When the (110) surface of B2 RuAl in Pm-3m (8.5 Å film) is calculated with r2SCAN+D3(BJ)+SOC, the work function is 4.74 eV.
When the (001) surface of argutite (germanium oxide) (4.4 Å film) is calculated with PBE+D3, the EA is 6.34 eV.
When Ge5SiP6 in Cm is calculated with PET-OMat-S+D3(BJ) (machine-learned potential), the lowest ω_opt(Γ) (< 0 if imaginary) is 75.22 1/cm.
When Hg3ZnSe2Te2 (010) in Cm (6.6 Å film) is calculated with DFT-PBEsol, the mean nearest-neighbour (NN) spacing is 2.566 angstrom, the film thickness measured between the outermost atomic centers is 4.944 angstrom and the minimum distance between any two atoms is 2.395 angstrom.